DFT results

When the gas-phase ion-pair formation e⁻ + TaMeCl → TaMe⁺ + Cl⁻ + e⁻ is calculated with CCSD(T)//ωB97X-D3(BJ) (remark: not checked against measurements; a ground state's spin is unsure), the Eth (thermochemical, 0 K) is 8.18 eV.
When dissociative electron capture by gaseous SiH2Br2 to give SiH2Br + Br⁻ is calculated with ωB97M-V//ωB97X-D3(BJ) (remark: not checked against measurements), the Eth (thermochemical, 0 K) is 0.68 eV.
When the gas-phase dissociative ionization e⁻ + Mg(NEtMe)(OH) → Mg(NEtMe) + OH⁺ + 2 e⁻ is calculated with CCSD(T)//ωB97X-D3(BJ) (remark: not checked against measurements), the Eth (thermochemical, 0 K) is 17.71 eV.
We ran B2GP-PLYP-D3(BJ)//ωB97X-D3(BJ) on the gas-phase dissociative electron attachment e⁻ + isoprene → CH3C(CH2)CCH2 + H⁻ (parent molecule: 2-methyl-1,3-butadiene) (remark: not checked against measurements) and found that its Eth (thermochemical, 0 K) is 3.74 eV.